HISS predicts that an O–S defect pair (O_i–S_Si) in diamond cubic Si (space group Fd-3m, cubic) (N↑ − N↓ equivalent to 0 μB at q = +2 and 1 μB at q = +1) (remark: such barriers missed their lab check, and real ones can be far lower) has a classical hole-capture energy barrier from the crossing of the configuration-coordinate curves, initial charge +1 of 0.80 eV and a nonradiative hole capture barrier in the Marcus approximation, charge state +1 before capture of 0.10 eV.
optB86b-vdW on r2SCAN geometries gives a Bi-for-Mo substitution in MoP (space group P-6m2, hexagonal) (rich limits from the elemental reference phases or the onset of spontaneous vacancy formation, neglecting secondary compound phases) (remark: not checked against measurements) a Bi impurity formation energy in the Mo-rich limit, referenced to bulk Bi of 5.79 eV and a Bi impurity formation energy in the P-rich limit, referenced to bulk Bi of 4.42 eV.
r2SCAN+rVV10 gives polar orthorhombic (Pca21) Hf0.25Zr0.75O2 with Ti on 6.25% of the cation sites (0 GPa, Zr23Hf7Ti2O64 quasirandom supercell, single configuration, single domain, 1-axis on the long axis, 3-axis on the polarization vector as defined from cubic fluorite) (remark: not checked against measurements) a piezoelectric coefficient e33 of -1.95 C/m², a piezoelectric coefficient e31 of -2.59 C/m², a piezoelectric coefficient e32 of -2.27 C/m², a piezoelectric coefficient e15 of -0.45 C/m² and a piezoelectric coefficient e24 of 0.69 C/m².
ωB97X-D3(BJ) predicts that the initial complex formed between InCl2F and HF in the gas phase before protolytic cleavage to InClF2 and HCl (singlet state) has a length of the In–Cl bond that is cleaved in the reaction of 2.32 Å, a Mayer bond order of the In–Cl bond broken in the reaction of 0.94, a length of the H–F bond that is cleaved in the reaction of 0.95 Å, a Mayer bond order of the H–F bond broken in the reaction of 0.89, a r_In–F (bond formed during the reaction) of 2.38 Å and a Mayer bond order of the In–F bond formed in the reaction of 0.21.
r²SCAN gives a Zr-for-Al substitution in RuAl (space group Pm-3m, cubic) (remark: not checked against measurements) a solution energy of Zr relative to bulk Zr and bulk Al of -0.01 eV.
rev-vdW-DF2 predicts that one iridium atom incorporated on the cobalt sublattice of CoSi at 3.0 Å below the Co/Si-terminated (100) face (remark: this method missed its lab check on pure metals) has a segregation energy relative to the equivalent site 4.3 Å below the surface (negative if this site is favored) of -0.11 eV.
B3LYP-D4/C-PCM predicts that the aqueous SiH2(GeH3)-OH + HF + H3O⁺ reaction (Si–O cleavage, SiGe cluster model) (with 3 extra water molecules treated explicitly, 1 mol L⁻¹ preassembled etchant, via an associative pathway) (remark: this method missed its lab check) has a free energy difference at 25 °C between the two points that fix the ωB97M-V barrier (upper minus lower) of 49.6 kJ mol⁻¹.
RPBE//rev-vdW-DF2 gives RhCl(PF3)2* + Al* → Rh(PF3)2* + AlCl* on Rh(211) predosed to 5.6 Al per nm² (surface cell area 1.78 nm²) (remark: the clean surface was searched harder than the layer; the clean surface's cell may differ in width; the clean surface's value is doubtful) a coverage-induced shift of the transition-state energy from its clean-surface value, both relative to the gas phase of -0.01 eV.
RPBE gives C on S's site next to a vacancy of S in 2H-WS2 (space group P63/mmc) (2H polytype, at the measured lattice, charge -1, Cs but nearly C3v symmetry) a mean separation of the defect's carbon atom from 3 neighbouring tungsten atoms of 1.980 Å.
PBE0-D3(BJ)/SMD//B3LYP-D4 gives H3PO4-assisted hydrolysis of the Si–N bond in the SiCN cluster model SiF3-NHCH3 in aqueous solution (3 additional explicit H₂O, etchant at 1 mol L⁻¹, associative reaction path) (remark: this method missed its lab check; the change with temperature is unreliable; ωB97M-V's Si-N barriers are far below those from measured etch rates) a log10 of the per-bond transition state theory rate in s⁻¹ at 80 °C in 1 M etchant of 5.1 and a log10 of the per-bond transition state theory rate in s⁻¹ at 160 °C in 1 M etchant of 7.0.
r²SCAN predicts that an O atom (neighbours Ga at 1.88 Å (which has 4 O), In at 2.09 Å (5 O), In at 2.13 Å (5 O); 2.59 Å from the defect) at an O vacancy (charge +2; the missing O was bonded to 4 In; nearest metals In at 2.1 Å, In at 2.2 Å, In at 2.4 Å, In at 2.7 Å and In at 3.2 Å) in amorphous In-Ga oxide (In:Ga = 2:1) (remark: not checked against measurements; a learned potential made the glass; without the cell's charged background, about 0.2 eV higher per unit of positive charge; with the core hole its sign may differ) has an initial-state O 1s binding energy relative to the average for oxygen in the defect-free film of 0.29 eV and an initial-state O 1s core-level binding energy shift relative to the same atom in the defect-free structure of 0.69 eV.
BEEF-vdW on rescaled rev-vdW-DF2 geometries predicts that substitutional Nb on one Si site 1.9 Å below the Si-terminated PtSi(011) surface (axis convention b < a < c) (remark: the same calculation in rev-vdW-DF2 missed its lab check on pure metals) has a formation energy of substitutional Nb on the Si site (referenced to the elemental solids) of 1.76 eV and a segregation energy relative to the equivalent site 5.1 Å below the surface (negative if this site is favored) of -0.11 eV.
r2SCAN with half a core hole gives an O atom (neighbours Zn at 1.95 Å (which has 4 O), Zn at 2.02 Å (5 O), Zn at 2.11 Å (5 O), In at 2.19 Å (5 O)) in a-In–Ga–Zn–O with cation ratio In:Ga:Zn = 2:1:3 (undefected host, quenched structure no. 2, broadening width 1 eV, energies corrected to reproduce the experimental peak in ZnO) (remark: such values missed their lab check; a learned potential made the glass) an O K-edge absorption onset at a cross section of 0.25 Mb of 531.68 eV, a centre of gravity of the oxygen K-edge X-ray absorption spectrum over 528–548 eV of 538.76 eV, an oxygen K-edge absorption peak energy (1st of 3 peaks) of 534.8 eV, a position of the 2nd of 3 oxygen K-edge absorption peaks of 541.5 eV and a hν at O K-edge XAS peak 3 of 3 of 546.4 eV.
HSE06 on r2SCAN geometries predicts that an In atom (bonded to 4 O at 2.03 to 2.10 Å) in a-In–Ga–Zn–O with cation ratio In:Ga:Zn = 5:1:6 (quenched structure 5, no defects) (remark: such values missed their lab check, which had only other elements; a learned potential made the glass) has a ¹¹⁵In C_Q of -191 MHz.
ωB97X-D3(BJ) predicts that the gas-phase ligand exchange Pt(CH3)3Cp + SiH3N(CH3)2 → Pt(N(CH3)2)(CH3)2Cp + SiH3CH3 has a ΔS‡ (298 K, 1 bar, singlet path, vs. separated reactants) of -226.5 J/(mol K) and a zero-point vibrational energy contribution to the enthalpy of activation from separated reactants along the singlet path of 7.7 kJ mol⁻¹.
r²SCAN gives an O atom (bonded to 1 In, 1 Ga and 2 Zn; 3.59 Å from the defect) at an O vacancy (charge 0; the missing O was bonded to 1 In, 2 Ga and 1 Zn; nearest metals Ga at 1.8 Å, In at 1.8 Å, Zn at 2.5 Å, Ga at 2.5 Å and Ga at 3.5 Å) in a-In–Ga–Zn–O with cation ratio In:Ga:Zn = 3:2:1 (remark: not checked against measurements; a learned potential made the glass; with the core hole its sign may differ) an initial-state O 1s binding energy relative to the average for oxygen in the defect-free film of 0.65 eV and an initial-state O 1s core-level binding energy shift relative to the same atom in the defect-free structure of 0.10 eV.